formula & space group & system & functional & result \\
\hline
AgCuAl$_{2}$O$_{4}$ & P$\bar{6}$m2 & neutral $\mathrm{V_{Ag}}$ defect, calculated in a cell of 32 atoms & GGA-PBE & mean radial displacement of the defect's first coordination shell (positive outward) 0.048 angstrom; maximum change in position of a host atom 0.050 angstrom \\
ordered Ba$_{0.5}$Sr$_{0.5}$TiO$_{3}$ & Pm & - & GGA-PBEsol & lattice parameter along the a axis 3.928 angstrom; unit cell dimension b 7.851 angstrom; c-axis lattice parameter 3.977 angstrom \\
half-Heusler titanium cobalt antimonide & - & neutral $\mathrm{V_{Ti}}$ defect, 24-atom supercell, referenced to the pure elements & r²SCAN & E$_{form}$ 3.68 eV \\
fluorite-type cobalt disilicide & Fm$\bar{3}$m & neutral $\mathrm{Si_{Co}}$ defect, calculated in a cell of 24 atoms & GGA-PBE & electronic density of states near the Fermi level (within about 0.4 eV) 0.259 states/eV per atom \\
ordered Sn$_{0.5}$Ge$_{0.25}$Si$_{0.25}$O$_{2}$ & C2 & - & GGA-PBE & mean Ge–neighbor distance (4 nearest neighbors) 1.771 angstrom; mean Sn–neighbor distance (4 nearest neighbors) 1.965 angstrom \\
CsYCdSe$_{3}$ & Cmcm & $\mathrm{Al_{Cd}}$ defect, dopant: Al, 16.7% & r²SCAN & lattice parameter along the a axis 4.261 angstrom; unit cell dimension b 16.15 angstrom; c-axis lattice parameter 11.16 angstrom; mean distance between the dopant and its 4 nearest neighbours 2.396 angstrom; atomic volume change ΔΩ/Ω$_{0}$ -0.329 % \\
wurtzite cadmium monoxide(11$\bar{2}$0) slab & - & 3.6-Å-thick slab & HSE03 & ionization potential (IP) 6.79 eV \\
SnGe2SeTe2 & Cm & - & GGA-PBE & mean atomic volume 28.0 Å³/atom \\